DFT results

compound  case  method  remark  vertical level above valence band of amorphous Si3N4 (charge -2 to -1) [eV]  relaxation energy after the vertical transition (charge -2 to -1) [eV]  mass-weighted displacement ΔQ between the charge states (-1/-2) [amu^½ Å]
near-interface V_O in a SiO2/Si3N4 stack  layer: amorphous SiO2, distance from interface 1: 0.4 Å, bonded atoms: 2 Si  HSE06  one site in one model; the carrier is trapped on other atoms nearby; this method missed its lab check; includes rebonding  2.42  1.39  3.4